Simulation summary

GGA-PBEsol gives a (11-20)-oriented AuMn2N surface (R-3m) (film 7.2 angstroms in thickness) a density of states within about 0.2 eV of the Fermi energy of 0.644 states/eV per atom, a spin polarisation in the vicinity of the Fermi level of -16.14 % and a largest local magnetic moment (spin contribution) of 2.615 Bohr magnetons.
LDA predicts that Ga8P3As3Sb2 (Amm2) has a calculated energy of the lowest unoccupied state relative to the highest occupied state of 0.145 eV.
TM gives a (100)-oriented TlSe-type In0.5Ga0.5Te surface (I4/mcm) (film 4.1 angstroms in thickness) an ionization potential of 5.09 eV.
HISS+SOC gives a (001)-oriented HgTl2GeTe4 surface (I-42m) (film 10.5 angstroms in thickness) a calculated band-gap energy of 0.00 eV.
HISS predicts that a sheet of Y2CI2 has a CBM depth below vacuum of 4.39 eV.
GGA-PBEsol predicts that a (110)-oriented Cu6Ag surface (Immm) (film 8.4 angstroms in thickness) has a surface energy γ of 1.47 J m-2.
r²SCAN gives SnAg2Pd9 (P4/mmm) a length of lattice vector a of 4.022 angstrom and a lattice parameter c of 11.59 angstrom.
HSE gives a (001)-oriented BiScO4 surface (P2/c) (film 8.0 angstroms in thickness) a CBM depth below vacuum of 5.80 eV.
r2SCAN+D3(BJ)-ATM predicts that a (100)-oriented Ga2BaGe2 surface (I4/mmm) (film 13.4 angstroms in thickness) has a surface energy γ of 0.63 J m-2.
HSE gives a neutral O vacancy (3-fold site) in KH3O2 (P21/c) (24-atom cell, from the pure elements) a formation energy of 3.84 eV.
GGA-PBEsol gives Co2IrSc4 (R-3m) (remark: without LO-TO splitting) an ω_max(Γ) of 275 1/cm.
HSE predicts that a (11-20) film of TlLi2AsI6 (~11 Å thick, indexed on the ordered crystal's axes) has an ionization potential of 6.49 eV.